Simulation summary

| crystal | space group | theory | result |
|---|---|---|---|
| BiMnVO5 | P-1 | r2SCAN+U | maximum local magnetic moment 4.16 Bohr magnetons; spontaneous magnetization 0.00 T; lowest energy among non-FM spin configurations, referenced to FM -1 meV per magnetic atom |
| MnRu3Si8 | C2/m | DFT (r2SCAN) | maximum local magnetic moment 1.43 Bohr magnetons; spontaneous magnetization 0.00 T; lowest energy among non-FM spin configurations, referenced to FM -8 meV per magnetic atom |
| Li4Fe3GaO8 | R-3m | hybrid DFT (HSE06) | maximum local magnetic moment 4.04 Bohr magnetons; spontaneous magnetization 1.21 T |
| Ti4CrGe3 | P-31m | DFT (r2SCAN) | maximum local magnetic moment 1.75 Bohr magnetons; spontaneous magnetization 0.07 T; modulus of the electron spin polarization P(E_F) 37 %; lowest energy among non-FM spin configurations, referenced to FM 38 meV per magnetic atom |